Computed values

With rev-vdW-DF2, we obtain for SiH2CH3 adsorbed on Sc/Si-terminated ScSi(010) (axes c < a < b) (remark: the program warned about an electronic state) a net adsorbate charge (Bader partitioning of the electron density) of -0.67 e, an adsorption-induced work function change at a coverage of one adsorbate per 1.16 nm² of 0.53 eV and a top harmonic vibrational frequency of the adsorbed species of 3010 1/cm.